Computed values

Within r2SCAN, the sodium uranium sulfide Na2US3 (space group C2/m) is found to have a calculated energy gap Eg in the insulating spin channel of 3.33 eV. the cesium potassium osmium oxide Cs3K2OsO6 (space group C2/m) was studied in r2SCAN, where its calculated energy gap Eg in the insulating spin channel equals 1.92 eV. Within r2SCAN, CaEu2MoO6 (space group P21/c) is found to have a calculated energy gap Eg in the insulating spin channel of 3.36 eV. ordered K1.5Li0.5US3 (space group C2/m) was studied in r²SCAN+rVV10, where its calculated energy gap Eg in the insulating spin channel equals 3.30 eV. Within r²SCAN+U, Sr3CrNb2O9 (space group P-3m1) is found to have a calculated energy gap Eg in the insulating spin channel of 2.66 eV. Within r2SCAN, the cerium silver fluoride CeAg3F8 (space group R-3m) is found to have a calculated energy gap Eg in the insulating spin channel of 1.27 eV. Within r²SCAN+rVV10, Br1 Cl1 O1 Pa1 (space group R3m) is found to have a calculated energy gap Eg in the insulating spin channel of 3.35 eV. intermetallic BaCo4Sn6 (space group I-42m) was studied in r2SCAN, where its calculated energy gap Eg in the insulating spin channel equals 0.54 eV. Rb2Ni2PuS4 (space group C2/m) was studied in r2SCAN, where its calculated energy gap Eg in the insulating spin channel equals 2.33 eV. the barium lead iron oxide Ba3PbFe2O9 (space group P-3m1) was studied in r²SCAN+U, where its calculated energy gap Eg in the insulating spin channel equals 1.13 eV. Within r2SCAN, the potassium sodium zinc fluoride K4NaZn3F12 (space group Im-3m) is found to have a calculated energy gap Eg in the insulating spin channel of 6.13 eV. Rb3Ag2FeF9 (space group P-3m1) was studied in r²SCAN+U, where its calculated energy gap Eg in the insulating spin channel equals 2.10 eV. B4 Ca1 Cr3 O12 (space group R32) was studied in r²SCAN+U, where its calculated energy gap Eg in the insulating spin channel equals 4.52 eV. the cesium lead manganese bromide CsPb2MnBr8 (space group P-1) was studied in r²SCAN+U+rVV10, where its calculated energy gap Eg in the insulating spin channel equals 3.49 eV. Within r²SCAN+U, Ag3CrF7 (space group Cmmm) is found to have a calculated energy gap Eg in the insulating spin channel of 2.47 eV. CaScCr2O8 (space group I-4m2) was studied in r²SCAN+U, where its calculated energy gap Eg in the insulating spin channel equals 2.34 eV.